Computed values

Q: What does DFT (PBEsol) give for hexagonal MgZn2O3 (space group P63mc, No. 186)?
A: The lowest optical phonon at the zone centre (negative if imaginary) is 53.71 cm⁻¹, the mean lattice thermal conductivity at 300 K is 31.44 W/(m K), the lattice thermal conductivity across the c axis at 300 K is 36.20 W/(m K), the lattice thermal conductivity along the c axis at 300 K is 21.92 W/(m K) and the mean lattice thermal conductivity at 300 K with a single isotope of each element is 33.98 W/(m K).

Task: estimate the DFT (PBEsol) result for tetragonal NbAs (space group I41md, No. 109).
Answer: lowest optical phonon at the zone centre (negative if imaginary) 149.7 cm⁻¹